Within optB86b-vdW, La3FeAl3Si2 (space group P31m) is found to have an average DOS within approximately ±0.4 eV of the Fermi level of 0.593 states/eV per atom. An Ag_Au⁰ center in AuAg2 (space group I4_1/amd, tetragonal) (24-atom cell) was studied in r2SCAN+SOC, where its average DOS within approximately ±0.4 eV of the Fermi level equals 0.290 states/eV per atom. A La_Pd⁰ center (9-fold site) in LaPdTl (space group P31m, trigonal) (27-atom cell) was studied in rev-vdW-DF2, where its average DOS within approximately ±0.4 eV of the Fermi level equals 0.673 states/eV per atom. Within AM05, an O_i⁰ center in NbPt8 (space group I4/mmm, tetragonal) (27-atom cell) is found to have an average DOS within approximately ±0.4 eV of the Fermi level of 0.787 states/eV per atom. Within r2SCAN, a neutral Zr-on-Rh antisite (site 3 of 3) in La2ZrRh4Sb3 (space group P-4m2) (30-atom cell) is found to have an average DOS within approximately ±0.4 eV of the Fermi level of 0.735 states/eV per atom. Within vdW-DF3-opt1, a Hg_Zn center in Pd8Zn2P (space group P4/mmm, tetragonal) (1 in 8) is found to have an average DOS within approximately ±0.4 eV of the Fermi level of 0.693 states/eV per atom. Within LDA, Zr4GaSi (space group I422, tetragonal) is found to have an average DOS within approximately ±0.4 eV of the Fermi level of 0.879 states/eV per atom. Within r2SCAN+D3(BJ), a H_i⁰ center in La2ZnGe (space group Fm-3m, cubic) (32-atom cell) is found to have an average DOS within approximately ±0.4 eV of the Fermi level of 0.616 states/eV per atom. A Br_S center in Zr3N2S (space group P6_3/mmc, hexagonal) (1 in 6) was studied in LDA, where its average DOS within approximately ±0.4 eV of the Fermi level equals 0.310 states/eV per atom. A Zr_Sr center in Sr4YSe5 (space group I4/m, tetragonal) (1 in 16) was studied in optB88-vdW, where its average DOS within approximately ±0.4 eV of the Fermi level equals 0.249 states/eV per atom. Al substituting for Zn in NbPd5Zn (space group P4/mmm) (1 in 4) was studied in HISS, where its average DOS within approximately ±0.4 eV of the Fermi level equals 0.144 states/eV per atom. Within r2SCAN-L, a Ti_Cr center (site 2 of 2) in WMo2CrN4 (space group P3m1, trigonal) (25% Ti) is found to have an average DOS within approximately ±0.4 eV of the Fermi level of 0.492 states/eV per atom.